Computed values

PBE run on ordered Sn0.25Ge0.625Si0.125 (space group P3m1), [11-20]–[1-100] shear strain: +2.25% finished: theoretical E_g = 0.00 eV